DFT results

cymene adsorbed on Ru(10-15) (cymene: p-cymene) was studied in rev-vdW-DF2 (remark: this method missed its lab check on binding energies), where its harmonic free energy of adsorption at 10 Pa (200 °C) equals -1.43 eV, its harmonic free energy of adsorption at 10 Pa (300 °C) equals -1.11 eV and its harmonic free energy of adsorption at 10 Pa (400 °C) equals -0.80 eV.
Al(Me-amd)Cl2 adsorbed on Al-terminated RuAl(100) (Me-amd: N,N'-dimethylacetamidinate) was studied in optB88-vdW//rev-vdW-DF2 (remark: the same calculation in rev-vdW-DF2 missed its lab check on binding energies), where its harmonic free energy of adsorption at 10 Pa (200 °C) equals -0.83 eV, its harmonic free energy of adsorption at 10 Pa (300 °C) equals -0.49 eV and its harmonic free energy of adsorption at 10 Pa (400 °C) equals -0.17 eV.
Within r2SCAN+rVV10//rev-vdW-DF2, cyclo[CH(SiCl3)CHCHCHCH] adsorbed on Si-terminated MnP-type RhSi(011) (axes b < a < c) (remark: the same calculation in rev-vdW-DF2 missed its lab check on binding energies) is found to have a harmonic free energy of adsorption at 10 Pa (200 °C) of -0.43 eV, a harmonic free energy of adsorption at 10 Pa (300 °C) of -0.12 eV and a harmonic free energy of adsorption at 10 Pa (400 °C) of 0.18 eV.
AlCpI2 adsorbed on Al/Sc-terminated Al3Sc(111) was studied in optB88-vdW//rev-vdW-DF2 (remark: the same calculation in rev-vdW-DF2 missed its lab check on binding energies), where its harmonic free energy of adsorption at 10 Pa (200 °C) equals -1.19 eV, its harmonic free energy of adsorption at 10 Pa (300 °C) equals -0.92 eV and its harmonic free energy of adsorption at 10 Pa (400 °C) equals -0.65 eV.
the CH3NC(CH3)NCH2 adsorbate on Ir(111) was studied in RPBE//rev-vdW-DF2 (remark: the same calculation in rev-vdW-DF2 missed its lab check on binding energies), where its harmonic free energy of adsorption at 10 Pa (200 °C) equals -0.07 eV, its harmonic free energy of adsorption at 10 Pa (300 °C) equals 0.24 eV and its harmonic free energy of adsorption at 10 Pa (400 °C) equals 0.55 eV.
Al(CH3)2F adsorbed on Al-terminated Al3Ta(110) was studied in rev-vdW-DF2 (remark: this method missed its lab check on binding energies), where its harmonic free energy of adsorption at 10 Pa (200 °C) equals -0.14 eV, its harmonic free energy of adsorption at 10 Pa (300 °C) equals 0.15 eV and its harmonic free energy of adsorption at 10 Pa (400 °C) equals 0.43 eV.
Within rev-vdW-DF2, Si3H8/MoSi2(110) (tetragonal phase, Mo/Si-terminated) (remark: this method missed its lab check on binding energies; an adsorbate has partly split) is found to have a harmonic free energy of adsorption at 10 Pa (200 °C) of -1.82 eV, a harmonic free energy of adsorption at 10 Pa (300 °C) of -1.51 eV and a harmonic free energy of adsorption at 10 Pa (400 °C) of -1.21 eV.
the CH2CCHCCH adsorbate on Mo(321) was studied in r2SCAN+rVV10//rev-vdW-DF2 (remark: the same calculation in rev-vdW-DF2 missed its lab check on binding energies), where its harmonic free energy of adsorption at 10 Pa (200 °C) equals -4.91 eV, its harmonic free energy of adsorption at 10 Pa (300 °C) equals -4.59 eV and its harmonic free energy of adsorption at 10 Pa (400 °C) equals -4.28 eV.
Within rev-vdW-DF2, SiH2Cl2 on the Co/Si-terminated (110) surface of CoSi2 (remark: this method missed its lab check on binding energies; some starts fell apart, so it may be short-lived) is found to have a harmonic free energy of adsorption at 10 Pa (200 °C) of 0.76 eV, a harmonic free energy of adsorption at 10 Pa (300 °C) of 0.99 eV and a harmonic free energy of adsorption at 10 Pa (400 °C) of 1.22 eV.
Ru(acac)2(CO)2 adsorbed on Ru/Si-terminated CsCl-type RuSi(110) (acac: acetylacetonate) was studied in optB88-vdW//rev-vdW-DF2 (remark: the same calculation in rev-vdW-DF2 missed its lab check on binding energies), where its harmonic free energy of adsorption at 10 Pa (200 °C) equals 0.58 eV, its harmonic free energy of adsorption at 10 Pa (300 °C) equals 0.92 eV and its harmonic free energy of adsorption at 10 Pa (400 °C) equals 1.26 eV.
Si2Cl6* on Si-terminated IrSi(011) (setting with b < a < c) was studied in optB88-vdW//rev-vdW-DF2 (remark: the same calculation in rev-vdW-DF2 missed its lab check on binding energies), where its harmonic free energy of adsorption at 10 Pa (200 °C) equals 0.58 eV, its harmonic free energy of adsorption at 10 Pa (300 °C) equals 0.84 eV and its harmonic free energy of adsorption at 10 Pa (400 °C) equals 1.09 eV.
Within r2SCAN+rVV10//rev-vdW-DF2, HCHO* on Si-terminated C54-TiSi2(111) (remark: the same calculation in rev-vdW-DF2 missed its lab check on binding energies) is found to have a harmonic free energy of adsorption at 10 Pa (200 °C) of -0.40 eV, a harmonic free energy of adsorption at 10 Pa (300 °C) of -0.13 eV and a harmonic free energy of adsorption at 10 Pa (400 °C) of 0.13 eV.